Computed values

| Formula | Symmetry | Functional | Debye temperature Θ_D from the average sound velocity [K] |
|---|---|---|---|
| KInSe2 | No. 164 | rev-vdW-DF2 | 230.9 |